{"formula": "aqueous conversion of [Ce(C3H6NO3)(H2O)6]²⁺ (capped square antiprismatic, doublet, ligand bound by 1 alcohol OH, 1 amine N and 1 carboxyl O, protonated at coordinated alcohol O) to [Ce(C3H6NO3)(H2O)5]²⁺ (dodecahedral, doublet, ligand bound by 1 alcohol OH, 1 amine N and 1 carboxyl O, protonated at coordinated alcohol O)", "case": "balanced by liquid water; ligand, in any protonation state: L-serinate", "xc": "r²SCAN-D4/SMD//B3LYP-D4 with no outer waters", "remark": "not checked against measurements; Ce's f orbital was held fixed, which can move it by several kJ/mol", "standard ΔG at 25 °C [kJ/mol]": 7.2}
{"formula": "aqueous conversion of [VF5(H2O)]⁻ (octahedral, doublet) to [VF5]⁻ (trigonal bipyramidal, doublet)", "case": "equation balanced using liquid H2O", "xc": "PBE0-D3(BJ)/SMD//B3LYP-D4 with no outer waters", "remark": "not checked against measurements", "standard ΔG at 25 °C [kJ/mol]": 7.9}
{"formula": "aqueous conversion of [Mn(C5H7O2)(OH)(H2O)2] (distorted trigonal bipyramidal, sextet, ligand bound by 2 carbonyl O) to [Mn(C5H7O2)(OH)(H2O)] (tetrahedral, sextet, ligand bound by 2 carbonyl O)", "case": "balanced by liquid water; ligand, in any protonation state: acetylacetonate", "xc": "LC-ωPBE-D3(BJ)/SMD//B3LYP-D4 with no outer waters", "remark": "not checked against measurements", "standard ΔG at 25 °C [kJ/mol]": 0.8}
{"formula": "aqueous conversion of [TiO(C2H4O2)2(H2O)3]²⁺ (distorted octahedral, singlet, ligand bound by 2 carboxyl O, protonated at carboxyl O ×2) to [Ti(C2H3O2)(C2H4O2)(OH)(H2O)3]²⁺ (pentagonal bipyramidal, singlet, ligand bound by 3 carboxyl O, protonated at carboxyl O)", "case": "balanced by liquid water; ligand, in any protonation state: acetate", "xc": "r²SCAN-D4/SMD//B3LYP-D4 with no outer waters", "remark": "not checked against measurements", "standard ΔG at 25 °C [kJ/mol]": -5.8}
{"formula": "aqueous conversion of [Te(H2PO4)(OH)3] (seesaw, singlet, ligand bound by 1 phosphoryl O, protonated at phosphoryl O ×2) to [Te(H2PO4)(OH)3(H2O)] (square pyramidal, singlet, ligand bound by 1 phosphoryl O, protonated at phosphoryl O ×2)", "case": "balanced by liquid water; ligand, in any protonation state: phosphate", "xc": "LC-ωPBE-D3(BJ)/SMD//B3LYP-D4 with no outer waters", "remark": "not checked against measurements", "standard ΔG at 25 °C [kJ/mol]": 12.1}
{"formula": "the aqueous conversion of [Ce(H2P2O7)(H2O)7]⁺ (capped square antiprismatic, doublet, ligand bound by 2 phosphoryl O, protonated at phosphoryl O ×2) to [Ce(H2P2O7)(H2O)6]⁺ (square antiprismatic, doublet, ligand bound by 2 phosphoryl O, protonated at phosphoryl O ×2)", "case": "balanced by liquid water; ligand, in any protonation state: pyrophosphate", "xc": "PBE0-D3(BJ)/SMD//B3LYP-D4 with no outer waters", "remark": "not checked against measurements", "standard ΔG at 25 °C [kJ/mol]": -3.2}
{"formula": "aqueous conversion of [CeF2(OH)(H2O)5]⁺ (dodecahedral, singlet) to [CeF2(OH)(H2O)3]⁺ (octahedral, singlet)", "case": "equation balanced using liquid H2O", "xc": "PBE0-D3(BJ)/SMD//B3LYP-D4 with no outer waters", "remark": "not checked against measurements", "standard ΔG at 25 °C [kJ/mol]": -14.9}
{"formula": "aqueous conversion of [CuI2(H2O)3] (square pyramidal, doublet) to [CuI2(H2O)2] (square planar, doublet)", "case": "equation balanced using liquid H2O", "xc": "LC-ωPBE-D3(BJ)/SMD//B3LYP-D4 with no outer waters", "remark": "not checked against measurements", "standard ΔG at 25 °C [kJ/mol]": -1.9}
{"formula": "aqueous conversion of [WO2(C2H2O3)(OH)2]²⁻ (distorted octahedral, singlet, ligand bound by 1 alcohol O and 1 carboxyl O) to [WO3(C2H2O3)]²⁻ (trigonal bipyramidal, singlet, ligand bound by 1 alcohol O and 1 carboxyl O)", "case": "balanced by liquid water; ligand, in any protonation state: glycolate", "xc": "r²SCAN-D4/SMD//B3LYP-D4 with no outer waters", "remark": "not checked against measurements", "standard ΔG at 25 °C [kJ/mol]": -10.7}
{"formula": "aqueous conversion of [Ru(HO2)2(H2O)4]²⁺ (octahedral, triplet, ligand bound by 2 O, protonated at O ×2) to [Ru(HO2)2(H2O)4]²⁺ (octahedral, singlet, ligand bound by 2 O, protonated at O ×2)", "case": "ligand, in any protonation state: peroxide", "xc": "ωB97M-V/SMD//B3LYP-D4 with no outer waters", "remark": "not checked against measurements; a ligand is largely a radical, so the oxidation state is only formal", "standard ΔG at 25 °C [kJ/mol]": -16.7}
{"formula": "aqueous conversion of [Sn(H3SiO4)(OH)(H2O)2] (seesaw, singlet, ligand bound by 1 O, protonated at O ×3) to [Sn(H4SiO4)(OH)2(H2O)] (seesaw, singlet, ligand bound by 1 OH, protonated at O ×3 and coordinated O)", "case": "balanced by liquid water; ligand, in any protonation state: silicate", "xc": "ωB97M-V/SMD//B3LYP-D4 with no outer waters", "remark": "not checked against measurements", "standard ΔG at 25 °C [kJ/mol]": 19.3}
{"formula": "aqueous conversion of [Ni(NH2OH)(OH)(H2O)4]⁺ (octahedral, triplet, ligand bound by 1 amine N, protonated at O on N) to [Ni(NH2O)(H2O)5]⁺ (octahedral, triplet, ligand bound by 1 amine N)", "case": "balanced by liquid water; ligand, in any protonation state: hydroxylamine", "xc": "LC-ωPBE-D3(BJ)/SMD//B3LYP-D4 with no outer waters", "remark": "not checked against measurements", "standard ΔG at 25 °C [kJ/mol]": 27.7}